Computed values

YbRhSn intermetallic (P-62m) / DFT (r2SCAN) / imaginary part of the interband dielectric function at 3 eV: 9.7 / imaginary part of the interband dielectric function at 5 eV: 6.8
Y2NiAu3Al4 intermetallic (P-4m2) / DFT (r2SCAN) / imaginary part of the interband dielectric function at 3 eV: 8.3 / imaginary part of the interband dielectric function at 5 eV: 6.9
ordered CoGe0.5Si0.5 (P2_1) / DFT (r2SCAN) / imaginary part of the interband dielectric function at 0.5 eV: 38 / imaginary part of the interband dielectric function at 0.75 eV: 49 / imaginary part of the interband dielectric function at 1 eV: 19 / imaginary part of the interband dielectric function at 1.25 eV: 12 / imaginary part of the interband dielectric function at 1.5 eV: 18 / imaginary part of the interband dielectric function at 2 eV: 22
Ca2CuP2 (C2/m) / DFT (r2SCAN) / imaginary part of the interband dielectric function at 0.5 eV: 0.43 / imaginary part of the interband dielectric function at 0.75 eV: 0.44 / imaginary part of the interband dielectric function at 1 eV: 1.6 / imaginary part of the interband dielectric function at 1.25 eV: 3.4 / imaginary part of the interband dielectric function at 1.5 eV: 6.5 / imaginary part of the interband dielectric function at 2 eV: 6.6
MoRh5Pt2 (Pbam) / DFT (r2SCAN) / imaginary part of the interband dielectric function at 0.5 eV: 197 / imaginary part of the interband dielectric function at 0.75 eV: 140 / imaginary part of the interband dielectric function at 1 eV: 93 / imaginary part of the interband dielectric function at 1.25 eV: 73 / imaginary part of the interband dielectric function at 1.5 eV: 63 / imaginary part of the interband dielectric function at 2 eV: 43
SrMg3Rh2 (P6/mmm) / DFT (r2SCAN) / imaginary part of the interband dielectric function at 0.5 eV: 23 / imaginary part of the interband dielectric function at 0.75 eV: 36 / imaginary part of the interband dielectric function at 1 eV: 37 / imaginary part of the interband dielectric function at 1.25 eV: 18 / imaginary part of the interband dielectric function at 1.5 eV: 18 / imaginary part of the interband dielectric function at 2 eV: 14
V2ZnGa intermetallic (P4/mmm) / DFT (r2SCAN) / imaginary part of the interband dielectric function at 3 eV: 20 / imaginary part of the interband dielectric function at 5 eV: 7.6
Lu5In3O (I4/mcm) / DFT (r2SCAN) / imaginary part of the interband dielectric function at 3 eV: 7.6 / imaginary part of the interband dielectric function at 5 eV: 7.0
RhNb3S6 (P6322) / DFT (r2SCAN) / imaginary part of the interband dielectric function at 0.5 eV: 20 / imaginary part of the interband dielectric function at 0.75 eV: 13 / imaginary part of the interband dielectric function at 1 eV: 21 / imaginary part of the interband dielectric function at 1.25 eV: 15 / imaginary part of the interband dielectric function at 1.5 eV: 13 / imaginary part of the interband dielectric function at 2 eV: 9.5
AsC2TeTi4 (P-6m2) / DFT (r2SCAN) / imaginary part of the interband dielectric function at 3 eV: 13 / imaginary part of the interband dielectric function at 5 eV: 12
La8CuSn2 intermetallic (C2/m) / DFT (r2SCAN) / imaginary part of the interband dielectric function at 3 eV: 12 / imaginary part of the interband dielectric function at 5 eV: 5.4
RaAg6Se4 (I4/mmm) / DFT (r2SCAN) / imaginary part of the interband dielectric function at 3 eV: 4.9 / imaginary part of the interband dielectric function at 5 eV: 7.7
LaZrPd2 intermetallic (P4/mmm) / DFT (r2SCAN) / imaginary part of the interband dielectric function at 3 eV: 10 / imaginary part of the interband dielectric function at 5 eV: 9.9
SrAg3Se3 (R-3) / r2SCAN+rVV10 / imaginary part of the interband dielectric function at 3 eV: 1.1 / imaginary part of the interband dielectric function at 5 eV: 5.8
Sc3NiIn (P63/mmc) / DFT (r2SCAN) / imaginary part of the interband dielectric function at 3 eV: 14 / imaginary part of the interband dielectric function at 5 eV: 8.1
strontium palladium aluminum germanide Sr2Pd3AlGe4 (P-4m2) / DFT (r2SCAN) / imaginary part of the interband dielectric function at 3 eV: 9.7 / imaginary part of the interband dielectric function at 5 eV: 7.2
HfTi5Fe6 intermetallic (Cmmm) / DFT (r2SCAN) / imaginary part of the interband dielectric function at 0.5 eV: 19 / imaginary part of the interband dielectric function at 0.75 eV: 20 / imaginary part of the interband dielectric function at 1 eV: 19 / imaginary part of the interband dielectric function at 1.25 eV: 18 / imaginary part of the interband dielectric function at 1.5 eV: 21 / imaginary part of the interband dielectric function at 2 eV: 37
ScRh3B (Pm-3m) / DFT (r2SCAN) / imaginary part of the interband dielectric function at 0.5 eV: 21 / imaginary part of the interband dielectric function at 0.75 eV: 20 / imaginary part of the interband dielectric function at 1 eV: 12 / imaginary part of the interband dielectric function at 1.25 eV: 12 / imaginary part of the interband dielectric function at 1.5 eV: 18 / imaginary part of the interband dielectric function at 2 eV: 25
Sr2Pd4ZnSn3 intermetallic (P-4m2) / DFT (r2SCAN) / imaginary part of the interband dielectric function at 3 eV: 5.9 / imaginary part of the interband dielectric function at 5 eV: 5.4
ordered RhIn0.8Ga0.2 (P4/mmm) / DFT (r2SCAN) / imaginary part of the interband dielectric function at 0.5 eV: 53 / imaginary part of the interband dielectric function at 0.75 eV: 28 / imaginary part of the interband dielectric function at 1 eV: 22 / imaginary part of the interband dielectric function at 1.25 eV: 19 / imaginary part of the interband dielectric function at 1.5 eV: 17 / imaginary part of the interband dielectric function at 2 eV: 14
Ba3Sn9Bi2 intermetallic (Immm) / DFT (r2SCAN) / imaginary part of the interband dielectric function at 0.5 eV: 73 / imaginary part of the interband dielectric function at 0.75 eV: 48 / imaginary part of the interband dielectric function at 1 eV: 40 / imaginary part of the interband dielectric function at 1.25 eV: 31 / imaginary part of the interband dielectric function at 1.5 eV: 31 / imaginary part of the interband dielectric function at 2 eV: 28
PrAs (praseodymium arsenide) (P4/mmm) / r2SCAN+rVV10 / imaginary part of the interband dielectric function at 0.5 eV: 38 / imaginary part of the interband dielectric function at 0.75 eV: 24 / imaginary part of the interband dielectric function at 1 eV: 20 / imaginary part of the interband dielectric function at 1.25 eV: 22 / imaginary part of the interband dielectric function at 1.5 eV: 14 / imaginary part of the interband dielectric function at 2 eV: 14
AlB2-type gadolinium disilicide / DFT (r2SCAN) / imaginary part of the interband dielectric function at 0.5 eV: 86 / imaginary part of the interband dielectric function at 0.75 eV: 100 / imaginary part of the interband dielectric function at 1 eV: 46 / imaginary part of the interband dielectric function at 1.25 eV: 43 / imaginary part of the interband dielectric function at 1.5 eV: 36 / imaginary part of the interband dielectric function at 2 eV: 21
CuAl (Cm) / DFT (r2SCAN) / imaginary part of the interband dielectric function at 0.5 eV: 101 / imaginary part of the interband dielectric function at 0.75 eV: 47 / imaginary part of the interband dielectric function at 1 eV: 50 / imaginary part of the interband dielectric function at 1.25 eV: 54 / imaginary part of the interband dielectric function at 1.5 eV: 53 / imaginary part of the interband dielectric function at 2 eV: 38
barium gold bismuth antimonide BaAu2BiSb (P2_1/m) / r2SCAN+rVV10 / imaginary part of the interband dielectric function at 0.5 eV: 46 / imaginary part of the interband dielectric function at 0.75 eV: 33 / imaginary part of the interband dielectric function at 1 eV: 20 / imaginary part of the interband dielectric function at 1.25 eV: 20 / imaginary part of the interband dielectric function at 1.5 eV: 18 / imaginary part of the interband dielectric function at 2 eV: 16
TiTaNbRh intermetallic (P4mm) / DFT (r2SCAN) / imaginary part of the interband dielectric function at 3 eV: 17 / imaginary part of the interband dielectric function at 5 eV: 12
manganese gallium carbide Mn2GaC (R-3m) / DFT (r2SCAN) / imaginary part of the interband dielectric function at 3 eV: 17 / imaginary part of the interband dielectric function at 5 eV: 14
zirconium ruthenium phosphide Zr4Ru7P6 (Im-3m) / DFT (r2SCAN) / imaginary part of the interband dielectric function at 3 eV: 23 / imaginary part of the interband dielectric function at 5 eV: 13
Pd3Pt2 intermetallic (I4/mmm) / DFT (r2SCAN) / imaginary part of the interband dielectric function at 0.5 eV: 86 / imaginary part of the interband dielectric function at 0.75 eV: 59 / imaginary part of the interband dielectric function at 1 eV: 45 / imaginary part of the interband dielectric function at 1.25 eV: 37 / imaginary part of the interband dielectric function at 1.5 eV: 31 / imaginary part of the interband dielectric function at 2 eV: 19
La4Pt intermetallic (I4/m) / DFT (r2SCAN) / imaginary part of the interband dielectric function at 3 eV: 8.2 / imaginary part of the interband dielectric function at 5 eV: 6.2
yttrium magnesium carbide Y3Mg2C (Cmmm) / DFT (r2SCAN) / imaginary part of the interband dielectric function at 0.5 eV: 44 / imaginary part of the interband dielectric function at 0.75 eV: 30 / imaginary part of the interband dielectric function at 1 eV: 27 / imaginary part of the interband dielectric function at 1.25 eV: 25 / imaginary part of the interband dielectric function at 1.5 eV: 22 / imaginary part of the interband dielectric function at 2 eV: 14
scandium ruthenium silicide Sc2RuSi2 (C2/m) / DFT (r2SCAN) / imaginary part of the interband dielectric function at 0.5 eV: 34 / imaginary part of the interband dielectric function at 0.75 eV: 40 / imaginary part of the interband dielectric function at 1 eV: 31 / imaginary part of the interband dielectric function at 1.25 eV: 25 / imaginary part of the interband dielectric function at 1.5 eV: 20 / imaginary part of the interband dielectric function at 2 eV: 17